First-principles data

optB88-vdW//rev-vdW-DF2 gives the reaction Sc(acac)3* → Sc(CH3C(O)CHC(CH2)O)(acac)2* + H* on Al/Sc-terminated Al3Sc(111) precovered with 1.5 acac per nm² (2.03 nm² cell, acac: acetylacetonate) (remark: the same calculation in rev-vdW-DF2 missed its lab check on clean surfaces' barriers; the barrier may be too high, as the path starts above the reactants' lowest state; the layer rearranges into a higher form than its reference, and a lower one may exist) a forward activation barrier from the adsorbed reactant of 1.04 eV and a transition-state energy relative to the gas-phase reactant of -1.71 eV. PBE0-D3(BJ)//ωB97X-D3(BJ) predicts that the bimolecular gas-phase exchange MoF5 + SiCl4 → MoClF4 + SiCl3F (remark: not checked against measurements) has a H(TS) − H(separated reactants) at 298 K on the doublet (S = 1/2) surface of 32.2 kJ/mol. r²SCAN on HSE06 geometries gives strontium substituting for hafnium paired with titanium substituting for hafnium (SrHf–TiHf) in hafnium zirconium oxide HfZrO4 [No. 7] (polar orthorhombic phase, Hf and Zr in alternate (001) planes, charge -1, spin 1/2, about C1 symmetry, nucleus: Sr with 8 O at 2.33 to 3.02 Å, part of the defect, 2.33 Å from the atom with the most spin) (remark: this charge is never the stable one; the isotropic part lacks core polarization) an isotropic HFC of ⁸⁷Sr of -24.5 MHz and an axial part (A∥ − A_iso)/2 of the ⁸⁷Sr hyperfine interaction of -6.82 MHz. r²SCAN on r²SCAN+rVV10 geometries gives a surface N atom (bonded to H and 2 Si, and to Al of the adsorbate; 0.8 Å below the adsorbate-free surface's top heavy atom) beside intact adsorbed AlMe2Cl on a-Si3N4 terminated by F (4.3 nm⁻²) and NH (4.3 nm⁻²) (coverage 0.86 × 10¹⁴ cm⁻²) (remark: one small patch, and a learned potential made the glass; the surface is metastable, as it has a lower form) a ground-state Bader charge of N of -2.03 e and a QTAIM charge of N in the presence of the core hole, including the hole's charge of -1.63 e. PBEsol predicts that Ar randomly substituted for Si in titanium silicide TiSi2 [No. 70] (2.9 defects per 100 lattice sites, i.e. 4% of the Si sublattice) has a typical nearest-neighbour Ar–Ar separation of 4.95 angstrom, a typical dNN(Ar→Ti) of 2.51 angstrom, a typical dNN(Ar→Si) of 2.77 angstrom, a typical nearest-neighbour Ti–Ti separation of 3.16 angstrom, a typical dNN(Ti→Si) of 2.54 angstrom and a typical nearest-neighbour Si–Si separation of 2.51 angstrom. PBEsol gives zinc-doped ZrO2, antipolar orthorhombic phase (Pbca), 3.12% of cation sites doped, 1.56% of oxygen sites vacant as compensation (on a (111) polar-phase template at 0% epitaxial strain, in its own energetically favored orientation, one Zr31ZnO63 quasirandom configuration) (remark: not checked against measurements) a smallest pseudocubic lattice constant of 5.033 angstrom, a second-longest pseudocubic lattice parameter of 5.082 angstrom and a long-axis lattice parameter of the pseudocubic cell of 5.253 angstrom. r²SCAN ΔSCF on r²SCAN+rVV10 geometries gives a surface Ti atom (bonded to 5 O, and to Cl of the adsorbate; 0.6 Å below the adsorbate-free surface's top heavy atom) beside reacted SiHCl3 (split into Cl2HSi (on O and Ti) and Cl (on Ti)) on clean anatase TiO2(101) (coverage 0.86 × 10¹⁴ cm⁻²) (remark: its lab check passed, but had no case like this; its calibration, in a metal, may not carry over; other products may be lower; less sure for a transition metal in a compound) a Ti 2p3/2 BE (vs. E_vac of the adsorbate-free surface, one-point calibration to experiment) of 463.59 eV. PBEsol on r²SCAN geometries gives iridium diffusing by the vacancy mechanism in Re [No. 194] (on the Re sublattice, in a pair with one Re vacancy) (remark: not checked against measurements) a barrier to long-range 3D migration of 2.49 eV, a peak energy of the highest impurity–vacancy exchange step, measured from the most strongly bound impurity–vacancy pair of 2.49 eV and an Eb(solute–vacancy), with Eb > 0 for attraction of 0.05 eV. harmonic transition-state theory on r²SCAN+rVV10//rev-vdW-DF2 predicts that the reaction Ru(Me-amd)2(CO)2* → Ru(CH3NC(CH3)NCH2)(Me-amd)(CO)2* + H* on Al-terminated RuAl(100) precovered with 22.3 Ru per nm² (1.61 nm² cell, Me-amd: N,N'-dimethylacetamidinate) (remark: the same calculation in rev-vdW-DF2 missed its lab check on clean surfaces' barriers; may include the slab's own magnetism; the search may have missed a lower arrangement of the layer; may be too fast, as any rise to the separated fragments isn't counted) has a log10 of the reactive sticking probability at 300 °C of 0.0. r²SCAN+rVV10 gives polar orthorhombic (Pca21) ZrO2 with N on 3.12% of the anion sites and compensating vacancies on 1.56% of the O sites ((111) film, in-plane strain -2% (biaxial), Zr32O61N2 cell, uniform P → −P path via the tetragonal structure) a VTS per cation of 33.50 Å3 and a calculated E_gap (at the transition state) of 3.7 eV. RPBE//rev-vdW-DF2 predicts that the surface step RhCl(PF3)2* + B* → Rh(PF3)2* + BCl* on the (100) face of rhodium (remark: a bond is so stretched that an adsorbate may be little more than its pieces; the barrier may be far too high, as the path may not begin at the reactant's lowest pose) has an activation energy relative to the separately adsorbed reactants of 0.75 eV. rev-vdW-DF2 predicts that AlI adsorbed on the (100) facet of NiAl with Al as the terminating layer (remark: this method missed its lab check) has an adsorption energy E_ads (negative = bound) of -2.76 eV and an E_f [reference phases: Al(s), HI(g), H2(g)] of -2.26 eV. rev-vdW-DF2 predicts that the reaction CH2NCCH* → CHCN* + CH2* on Al/Cu-terminated θ-CuAl2(101) has a d(N–C) at the transition state for the bond being cleaved of 2.02 angstrom, a transition-state imaginary-mode wavenumber with immobile slab atoms, sign dropped of 389 1/cm, a q_ads(TS), net Bader charge of -1.59 e and a zero-point energy contribution to the forward activation barrier of -0.10 eV. harmonic transition-state theory on optB88-vdW//rev-vdW-DF2 predicts that the decomposition of adsorbed Si2Cl6 to adsorbed SiCl2SiCl3 and adsorbed Cl on silicon-terminated tetragonal MoSi2(112) with 6.5 preadsorbed chlorine atoms per square nanometer (simulation cell of 1.24 nm² in the surface plane) (remark: the same calculation in rev-vdW-DF2 missed its lab check on clean surfaces' barriers; the saddle has no imaginary mode on a rigid slab; the surface itself rearranges; the layer rearranges into a higher form than its reference, and a lower one may exist; may include a further rebuilding of the surface; the barrier may be too low, as DFT didn't follow the whole path; may be too fast, as any rise to the separated fragments isn't counted) has a log10 γ (reaction probability per gas-phase collision with the surface, no blocking by the layer, 300 °C) of -14.0. r2SCAN predicts that Sn at the (20-21)[1-210] symmetric tilt grain boundary in hcp Ru (substituting for Ru 2.4 Å from the boundary plane, one solute atom per 0.72 nm²) (remark: this method missed its lab check) has a solute segregation energy, referenced to a substitutional site in bulk Ru (negative values favour segregation) of -0.16 eV. PBEsol predicts that the band of the antisymmetric C-H stretch of CH3 bonded to Ga (4 modes per cell) at the reacting site after the step O-SiMe3* + GaMe3 → O-GaMe2* + SiMe4 (earlier: SiMe3(NMe2) binds at O-H and loses NMe2 as HNMe2) on hydroxylated (101) face of α-cristobalite SiO2 with 4.9 OH nm⁻² present as single silanols (lateral cell size 1.6 nm²) (remark: not checked against measurements; the product may have lower forms; rough, from few k-points) has an in-plane IR intensity per cell (x + y) of 15 km/mol. HSE06 on r²SCAN geometries predicts that BP (F-43m) with C on 1.56% of the B sites (6.7×10²⁰ cm⁻³) (periodic array of neutral dopants, at the undoped r2SCAN lattice, no spin-orbit coupling) (remark: not checked against measurements) has a change in energy on doping of the lowest level arising from the conduction band edge splitting of -0.119 eV, a Bloch spectral weight of the lowest-lying level of the split CB edge of 82 %, a ΔE of the second-lowest split CBM level (doped minus undoped) of 0.065 eV and an unfolded spectral weight of the second-lowest component of the split conduction band minimum of 12 %. RPBE on rescaled r²SCAN geometries predicts that B at a vacancy trap on the Ta sublattice of tantalum nitride Ta2N [No. 162] (B with 5 Ta and 2 N neighbors, incl. vacancy formation, μ_B from α-rhombohedral B, μ_Ta from pure Ta) (remark: not checked against measurements; a site further from the vacancy may bind it more) has a solution energy without ZPE correction of 2.35 eV. HISS predicts that a Ga vacancy with 3 added H near the amorphous SiO2/amorphous InGaZnO4 interface (2.6 Å into the a-InGaZnO4 from interface 1) (remark: one site in one model; a metastable level in HSE06; the glass itself may hold the carrier; includes a wider rearrangement of the stack; the same calculation in HSE06 missed its lab check) has a Fermi level above the amorphous InGaZnO4 VBM at which charge states +2 and +1 have equal formation energy of 2.81 eV. r²SCAN+rVV10 predicts that the reaction Si-Si + NH3 → Si-NH2 + H-Si of one molecule with one Si-Si bond in a-SiO_x with x = 1.75 (simulation cell: Si40O70) (at one 2.37 Å bond picked for a low transition state, with the attacked Si bonded to 2 O and 2 Si, and the leaving Si to 3 O and 1 Si at angles of 103°, 112° and 117° to the bond, in the product) (remark: the glass is a bond-switching model; other bonds change too) has a Bader charge on the attacked Si atom of 2.27 e, an atoms-in-molecules (AIM) net charge of the leaving silicon of 3.15 e, an AIM charge on the nitrogen atom from the reactant molecule of -1.66 e and a Bader charge q(H) of the transferred atom of -0.69 e. HSE06 at r²SCAN's lattice predicts that aluminum substituting for lanthanum paired with nitrogen substituting for oxygen (AlLa–NO) in hexagonal La2O3 (charge -1, 4-fold O site, C1 site symmetry slightly distorted from Cs) has a d(N–Al) at the defect of 1.861 angstrom and a mean Al–O distance (defect Al to 3 O neighbours) of 1.826 angstrom. r2SCAN predicts that nickel substituting for niobium (NiNb) in niobium carbide NbC [No. 225] (remark: not checked against measurements) has a Ni impurity formation energy, referenced to bulk Ni and bulk Nb of 3.92 eV. PBEsol predicts that a 6-atom Ti cluster on bare distorted cubic TaN(100) (lowest-lying isomer found, unreacted with the support) (remark: the same calculation in r2SCAN+rVV10 missed its lab check; the intact adatom is only metastable; a larger cell may hold a lower, longer shape; rests on an intact structure that is metastable against reacting with the surface; a soft, vacancy-free slab, unlike the real crystal) has an energy gain per atom on clustering of isolated adatoms (positive if clustering is favorable) of 1.23 eV and a ΔE for detaching one adatom to infinite separation on the surface of 1.81 eV. r2SCAN gives an O atom (bonded to 2 In and 1 Ga; 2.89 Å from the defect) at interstitial H (charge -1; as H on metal; nearest metals Zn at 1.6 Å, In at 1.9 Å, Zn at 2.4 Å, Zn at 2.5 Å and Ga at 2.9 Å) in amorphous In-Ga-Zn oxide (In:Ga:Zn = 2:1:3) (remark: such values missed their lab check; a learned potential made the glass; usually not the lowest form at this charge) an oxygen-17 quadrupolar coupling C_Q of 5.85 MHz and a quadrupolar asymmetry parameter ηQ of 0.50. PBEsol ΔSCF on r²SCAN+rVV10 geometries gives a surface W atom (bonded to 10 W, and to C of the adsorbate; 0.1 Å below the adsorbate-free surface's top heavy atom; one of 2 alike) beside intact adsorbed RuCpEt(CO)2 on bare W(110) (coverage 0.88 per nm²) (remark: its lab check passed, but had no case like this) a W 4f7/2 BE (vs. EF, one-point calibration to experiment) of 31.00 eV and a W 4f7/2 relative binding energy (substrate line set to zero) of -0.40 eV. r²SCAN+rVV10//rev-vdW-DF2 gives CH3CH(CH2)CH3/D0_23-ZrAl3(110) (Al-terminated) (remark: the same calculation in rev-vdW-DF2 missed its lab check) a formation energy with CH4(g) and H2(g) as reference states of 2.33 eV. HSE06 gives niobium substituting for hafnium paired with scandium substituting for hafnium (NbHf–ScHf) in monoclinic HfO2 [No. 14] (charge -1, spin 1/2, about C1 symmetry, nucleus: Sc with 7 O at 2.06 to 2.31 Å, part of the defect, 3.85 Å from the atom with the most spin) (remark: transition-metal guests' couplings missed their lab check) a weakest principal component of the scandium-45 hyperfine interaction of 2.84 MHz, an intermediate-magnitude principal value of the ⁴⁵Sc hyperfine tensor of 3.10 MHz, a largest-magnitude principal value of the ⁴⁵Sc hyperfine tensor of 5.19 MHz and a core-polarization contribution to the ⁴⁵Sc isotropic hyperfine coupling constant of -0.68 MHz. LAK on r²SCAN geometries gives an O atom (bonded to 3 In and 1 Ga; 3.96 Å from the defect) at an O vacancy (charge +2; the missing O was bonded to 3 In and 1 Zn; nearest metals In at 2.3 Å, In at 2.3 Å, Zn at 2.5 Å, In at 2.5 Å and Ga at 3.4 Å) in amorphous In-Ga-Zn oxide (In:Ga:Zn = 3:2:1) (remark: such values missed their lab check; a learned potential made the glass; includes a lasting rearrangement of the glass) an oxygen-17 quadrupolar coupling C_Q of -2.71 MHz. PBE0-D3(BJ)/SMD//B3LYP-D4 gives Si–O bond cleavage in Si(OH)3-OSiH3 (a cluster model of SiO2) by H3PO4 in aqueous solution (microsolvated by 4 extra waters, 1 mol/L etchant, associative route) (remark: this method missed its lab check; in ωB97M-V/SMD it lies below a neighboring minimum, so is no barrier from that side) a ΔG at 25 °C from the separated reactants to the first transition state (Si–O bond formation with hydrogen transfer) of 54.0 kJ/mol. HSE06 on r²SCAN geometries predicts that an O atom (bonded to 1 In and 2 Ga; 3.38 Å from the defect) at interstitial H (charge -1; as a hydroxyl; nearest metals Ga at 2.3 Å, In at 2.7 Å, In at 2.8 Å, In at 3.1 Å and Ga at 3.2 Å) in amorphous In-Ga-Zn oxide (In:Ga:Zn = 2:3:1) (remark: such values missed their lab check; a learned potential made the glass; it may ionize in a larger cell; metals trap two of the electrons, and in HSE06 such forms are almost never as stable as charge +1) has an oxygen-17 quadrupolar coupling C_Q of 4.14 MHz. B3LYP-D4/C-PCM gives the fourth intermediate in the aqueous cleavage of the Si-N bond of SiF2-NH in the ring SiF2NH(SiH2NH) (a cluster model of silicon nitride) by water (helped by H3PO4) (3 further explicit waters, etchant at 1 mol/L, associative path; at this point: adduct) a Si-N bond distance (bond to the leaving group) of 1.805 angstrom. HISS gives gallium substituting for aluminum paired with an oxygen vacancy (GaAl–VO) in α-Al2O3 [No. 167] (spin magnetic moments of 1 and 0 μB in charge states +1 and 0, respectively) (remark: one charge is never the lowest (negative U); such values missed their lab check) a 0 K emission peak width (FWHM) for capture of a CBM electron by the +1 charge state of 0.66 eV and a full width at half maximum of the emission band at 0 K for hole capture at charge 0 of 0.66 eV.